First-principles data

According to HSE06, Hf1 Pd8 (I4/mmm) (+2% uniaxial strain parallel to [001]) has a DOS near E_F (about ±0.2 eV) of 0.634 states/eV per atom, an energy relative to the unstrained structure of 1.183 meV per atom and a uniaxial stress (tension positive) of 1.288 GPa. At the PBEsol level, Co1 Pd2 Re1 (I4/mmm) shows a DOS near E_F (about ±0.2 eV) of 0.972 states/eV per atom, a ⟨v_F⟩ of 3.341 10⁵ m/s, a Hill shear modulus of 125.5 GPa, a Young's modulus (Voigt–Reuss–Hill average) of 327.9 GPa, a second-order elastic constant C11 of 374.3 GPa and a second-order elastic constant C12 of 260.0 GPa.